First-principles data

## Ba$_{3}$Ti$_{2}$SnO$_{9}$ (barium titanium tin oxide) (Cm)
DFT-PBE results
average distance from the Ba site to its 8 nearest neighbors: 2.866 Å